Calculated properties

| Compound | Case | Method | Length of the reacting Hf–C bond in the first reactant [Å] | Mayer bond order of the reacting Hf-C bond in the first reactant | net charge on the Hf atom in reactant 1 by Hirshfeld partitioning [e] | Length of the silicon–oxygen bond that reacts in the second reactant [Å] | Second-reactant Mayer bond order for the Si–O bond that undergoes reaction | Hirshfeld charge of the reacting Si atom in the second reactant [e] |
|---|---|---|---|---|---|---|---|---|
| gas-phase reaction Hf(CH3)2Cp2 + cyclo[OSiH2OSiH2OSiH2OSiH2] → Hf(OSiH2OSiH2OSiH2OSiH2(cyclo[CHCHCHCHCH]))(CH3)2Cp | second reactant: a molecular model of a siloxane ring of four Si; surface modeled: silica | ωB97X-D3(BJ) | 2.50 | 1.67 | 0.53 | 1.63 | 1.12 | 0.5 |